DFT results

Within rev-vdW-DF2, ordered Sn0.5Ge0.5S0.5Se0.5 (space group Pm) is found to have a hole effective mass (harmonic mean over directions) of 0.351 m_0.
LaScAg2O4 (space group P2/m) (superlattice with 1/1 periodicity) was studied in r2SCAN meta-GGA (remark: doubtful), where its hole effective mass (harmonic mean over directions) equals 0.940 m_0.
ordered Cd0.25Mg0.75Se0.5S0.5 (space group Cm) (superlattice with 1/1 periodicity) was studied in r2SCAN meta-GGA, where its hole effective mass (harmonic mean over directions) equals 0.630 m_0.
H2Cd2O2BrCl (space group P3m1) (superlattice with 1/1 periodicity) was studied in DFT (PBE), where its hole effective mass (harmonic mean over directions) equals 0.874 m_0.
Within WC, ScInGaAlO6 (space group R3) (superlattice with 1/1 periodicity) (remark: doubtful) is found to have a hole effective mass (harmonic mean over directions) of 2.696 m_0.
Bi2ScAlO6 (space group R3m) (1 + 1 superlattice) was studied in DFT (PBEsol), where its hole effective mass (harmonic mean over directions) equals 1.528 m_0.
In the lab, ZnTe (F-43m) shows a hole mass of 0.65 m_e (298 K). hexagonal ZnTe (space group P63mc) was studied in DFT (PBEsol), where its hole effective mass (harmonic mean over directions) equals 0.198 m_0.
Within DFT-LDA, ordered W0.5Mo0.5SeTe (space group P3m1) is found to have a hole effective mass (harmonic mean over directions) of 1.045 m_0.
ordered LiTa0.5Nb0.5O3 (space group R3) (superlattice with 1/1 periodicity) was studied in RPBE, where its hole effective mass (harmonic mean over directions) equals 2.086 m_0.
GaAlSbAs (space group Cm) (4 + 4 superlattice) was studied in DFT (PBE), where its hole effective mass (harmonic mean over directions) equals 0.132 m_0.
Within DFT (PBEsol), ordered In0.5Al0.5As0.5Sb0.5 (space group Pmm2) (remark: doubtful: the gap is so narrow that the bands may be inverted) is found to have a hole effective mass (harmonic mean over directions) of 0.067 m_0.
Cs2HgPbF6 (space group P4/mmm) (superlattice with 1/1 periodicity) was studied in DFT (PBEsol), where its hole effective mass (harmonic mean over directions) equals 0.456 m_0.
ordered Sn0.25Ge0.75S0.5Se0.5 (space group Pm) was studied in rev-vdW-DF2, where its hole effective mass (harmonic mean over directions) equals 0.404 m_0.
low-cristobalite AlPO4 (space group C2221) was studied in DFT-LDA, where its hole effective mass (harmonic mean over directions) equals 2.323 m_0.
YScO3 (space group P-3m1) (superlattice with 2/2 periodicity) was studied in DFT (PBE), where its hole effective mass (harmonic mean over directions) equals 1.170 m_0.
Within revPBE, Ba2F2BrCl (space group P4mm) (superlattice with 1/1 periodicity) (remark: doubtful) is found to have a hole effective mass (harmonic mean over directions) of 1.665 m_0.
Zn4S2TeSe (space group P-4m2) (3 + 3 superlattice) was studied in DFT (PBEsol), where its hole effective mass (harmonic mean over directions) equals 0.337 m_0.
Within DFT (PBEsol), ordered Rb0.5Na0.5HO (space group Pm) (remark: doubtful) is found to have a hole effective mass (harmonic mean over directions) of 1.639 m_0.
Within DFT (PBEsol), ordered Mg0.5Cd0.25Zn0.25Se0.5S0.5 (space group Cm) (superlattice with 4/4 periodicity) is found to have a hole effective mass (harmonic mean over directions) of 0.592 m_0.
CsAuO (space group Cmcm) was studied in r2SCAN meta-GGA (remark: doubtful), where its hole effective mass (harmonic mean over directions) equals 1.925 m_0.
AlBNP (space group P3m1) was studied in DFT (PBEsol), where its hole effective mass (harmonic mean over directions) equals 0.394 m_0.
Within r2SCAN meta-GGA, Cd4TeSSe2 (space group P3m1) (1 + 1 superlattice) is found to have a hole effective mass (harmonic mean over directions) of 0.269 m_0.
Within PBEsol+D3(BJ), MgSn2I6 (space group P-31m) is found to have a hole effective mass (harmonic mean over directions) of 0.401 m_0.
Within DFT (PBE), LiTaO3 (space group R-3c) is found to have a hole effective mass (harmonic mean over directions) of 1.780 m_0.
Within DFT (PBE), Cs2PtC2 (space group P-3m1) (remark: doubtful) is found to have a hole effective mass (harmonic mean over directions) of 0.401 m_0.
Within DFT (PBE), cubic perovskite LaAlO3 (remark: doubtful) is found to have a hole effective mass (harmonic mean over directions) of 0.916 m_0.
MgZnPI (space group Pm) (superlattice with 1/1 periodicity) was studied in GLLB-SC (remark: doubtful), where its hole effective mass (harmonic mean over directions) equals 0.416 m_0.
Within revPBE, ordered In0.5Ga0.5AlO3 (space group Pm) (superlattice with 2/2 periodicity) (remark: doubtful) is found to have a hole effective mass (harmonic mean over directions) of 4.667 m_0.
Within DFT (PBE), ordered K0.5Na0.5HO (space group Pm) (remark: doubtful) is found to have a hole effective mass (harmonic mean over directions) of 1.921 m_0 and a maximum phonon frequency at Γ (simulation cell) of 3722 1/cm.
Within r2SCAN meta-GGA, ordered Cd0.5Zn0.5Se (space group P-4m2) is found to have a hole effective mass (harmonic mean over directions) of 0.247 m_0.
ordered Cd0.5Hg0.5Te (space group P2) (superlattice with 2/2 periodicity) was studied in DFT (PBE) (remark: doubtful: the gap is so narrow that the bands may be inverted), where its hole effective mass (harmonic mean over directions) equals 0.506 m_0.
NaLiTaNbO6 (space group R3) (2 + 2 superlattice) was studied in DFT (PBEsol) (remark: doubtful), where its hole effective mass (harmonic mean over directions) equals 2.815 m_0.